DFT results

hydroxylated cubic bixbyite In₂O₃(111) (3.4 bridging OH/nm²), In atom (in C2H6InO; bonded to O and C, and to 2 O of the surface) of the adsorbed product of the step O-InMe2* + H2O2 → O-InMe(OMe)* + H2O (earlier: InMe3 binds at O-H and loses Me as CH4), surface coverage 0.56 nm⁻²
functional: HSE06 ΔSCF on r2SCAN+rVV10 geometries
remark: not checked against measurements; the product may have lower forms
binding-energy shift ΔEB of the In 3d5/2 peak from In with 3 C neighbours in trimethylindium vapour: -1.24 eV